Simulation summary

When the reaction N-H* + SiMe3(NEt2) → N-SiMe3* + HNEt2 (SiMe3(NEt2) = (diethylamino)trimethylsilane) on a-Si₃N₄ slab terminated by NH₂ (4.3 nm⁻²) and NH (4.3 nm⁻²) (1.16 nm² cell, gas at 10 Pa) is calculated with transition-state theory on optB88-vdW//r2SCAN+rVV10 (remark: not checked against measurements; its edge-sharing tetrahedra may be unusually reactive; one patch of a glass that a learned potential made; the slab has a lower form), the Arrhenius activation energy for desorption of the gaseous product at 250 °C is 0.63 eV and the 250 °C desorption rate constant of the gaseous product, as log10(k/s⁻¹) is 11.0.
When the reaction Hf(NEtMe)4 → C12H31HfN4* + H* (by C-H scission; Hf(NEtMe)4 = tetrakis(ethylmethylamido)hafnium) at a full inhibitor layer of trimethoxy(propyl)silane (bound by Si(nPr)(OMe)3 → SiC5H13O2* + CH2O* + ½ H2; 2.0 per nm²) on bare W(110) surface (1.48 nm² cell) is calculated with optB88-vdW//r2SCAN+rVV10 (remark: not checked against measurements; a product has no bond to the surface, and might desorb; the inhibitors move aside, over an unknown barrier), the reaction energy before product desorption, relative to the separated reactants is -0.15 eV.
We ran HSE06 on r2SCAN geometries on Mn replacing Ga at the I_1 fault, (0001) plane, in GaN (gallium(III) nitride) in P6₃mc (charge -1) (remark: not checked against measurements) and found that its dopant segregation energy at the site closest to the fault plane, taken from the side of the polar fault with the lower dopant energy, negative values meaning segregation is favored is 0.062 eV and its dopant segregation energy at the most favorable site near the fault, taken from the side of the polar fault with the lower dopant energy, negative values meaning segregation is favored is 0.007 eV.
When the reaction HfCl4 → HfCl3* + Cl* on wurtzite CoO(0001) with 5.7 bridging OH per nm² (a model of cobalt's native oxide) (1.40 nm² cell, gas at 10 Pa) is calculated with transition-state theory on HSE06-D3(BJ)//r2SCAN+rVV10 (remark: r2SCAN+rVV10 missed its lab check on sticking probabilities), the lg(k_rev/s⁻¹), T = 250 °C is 4.0 and the log10 of the fraction of impinging molecules that react at 250 °C is 0.0.
We ran r2SCAN+rVV10 on one Mg atom on a free-standing graphene membrane from which one C atom has been removed (where it lands) (remark: this method missed its lab check) and found that its out-of-plane distance from the center plane of the sheet is 1.64 angstrom.
We ran PBEsol on IrNb in Pmma (r2SCAN structure, axes b < c < a) and found that its ρ₀λ product along a (constant mean free path approximation) is 10.8 ×10⁻¹⁶ Ω m², its ρ₀λ product along b (constant mean free path approximation) is 6.60 ×10⁻¹⁶ Ω m², its ρ₀λ product along c (constant mean free path approximation) is 8.32 ×10⁻¹⁶ Ω m² and its ρ×λ figure of merit (constant mean free path, from the isotropic average of the conductivity tensor) is 8.24 ×10⁻¹⁶ Ω m².
We ran r²SCAN on an In atom (bonded to 5 O; 2.67 Å from the defect) at interstitial H (charge -1; as H on metal; nearest metals Zn at 1.5 Å, Zn at 1.9 Å, Zn at 2.3 Å, In at 2.7 Å and Zn at 3.3 Å) in amorphous phase of In-Ga-Zn-O with 2:1:2 cation stoichiometry (remark: such values missed their lab check, which had only other elements; a learned potential made the glass; usually not the lowest form at this charge; includes a lasting rearrangement of the glass) and found that its ¹¹⁵In quadrupolar coupling constant C_Q is -308 MHz and its η_Q is 0.62.
We ran r²SCAN on an extra B atom in amorphous MoN (in one cell, at the highest saddle of the easiest endless path, with nearby atoms N 1.43, N 1.45, Mo 2.09, Mo 2.31, Mo 2.40, Mo 2.45, Mo 2.61 Å away) (remark: a learned potential made the glass) and found that its Bader effective charge of B is 1.51 e, its approximate partial molar volume of boron (per atom) is 6.6 Å3 and its max. host atom displacement (Mo moves most) is 0.41 angstrom.